Simulation summary

ZrVSe4 in C2/m by r2SCAN+rVV10 => Bader partial charge averaged over Zr sites 1.97 e, Bader partial charge averaged over V sites 1.43 e, Bader partial charge averaged over Se sites -0.85 e
FrNaCdS$_{2}$ in No. 119 by r2SCAN+rVV10 => Bader partial charge averaged over Fr sites 0.82 e, Bader partial charge averaged over Na sites 0.82 e, Bader partial charge averaged over Cd sites 0.77 e, Bader partial charge averaged over S sites -1.20 e